Computed values

| compound | case | theory | remark | result |
|---|---|---|---|---|
| elementary step *HF → *F + *H on Rh(100) | - | harmonic transition-state theory on RPBE//rev-vdW-DF2 | - | log10 of the forward rate constant in s⁻¹ (200 °C) 6.3; log10 of the forward rate constant in s⁻¹ (300 °C) 7.2; log10 of the forward rate constant in s⁻¹ (400 °C) 7.8; log10 of the backward rate constant in s⁻¹ (300 °C, per site at unit coverages) 6.7; log10 of the reaction probability per collision from the gas (300 °C) -6.0 |
| CH₃_ad → CH₂_ad + H_ad on Mo(321) with a pre-existing CH₃ adlayer of density 7.2 nm⁻² | supercell area of 1.11 nm² | harmonic transition-state theory on r2SCAN+rVV10//rev-vdW-DF2 | the same calculation in rev-vdW-DF2 missed its lab check on clean surfaces' barriers; the search may have missed a lower arrangement of the layer | log10 of the forward rate constant in s⁻¹ (200 °C) 9.4; log10 of the forward rate constant in s⁻¹ (300 °C) 10.0; log10 of the forward rate constant in s⁻¹ (400 °C) 10.5; log10 of the backward rate constant in s⁻¹ (300 °C, per site at unit coverages) 4.1 |
| the reaction Ir(CH2CHCH2)(CO)3* → Ir(CH2CHCH)(CO)3* + H* on Ir(111) precovered with 5.6 NH per nm² | 1.61 nm² cell | harmonic transition-state theory on rev-vdW-DF2 | this method missed its lab check on clean surfaces' barriers; a bond is so stretched that an adsorbate may be little more than its pieces; a ligand is bound by another atom than usual; the layer rearranges into a higher form than its reference, and a lower one may exist; an adsorbed state may be short-lived; the layer has a lower arrangement that the search missed; the barrier may be far too high, as the path may not begin at the reactant's lowest pose; the search may have missed a lower arrangement of the layer; may be too fast, as any rise to the separated fragments isn't counted | log10 of the forward rate constant in s⁻¹ (200 °C) 7.2; log10 of the forward rate constant in s⁻¹ (300 °C) 8.3; log10 of the forward rate constant in s⁻¹ (400 °C) 9.0 |